{"compound": "Hf4ZnInN2", "space_group": "P-6m2", "system": "Al-on-Zn substitution, 1 out of 4", "method": "HSE06", "density of states within about 0.4 eV of the Fermi energy [states/eV per atom]": 0.272}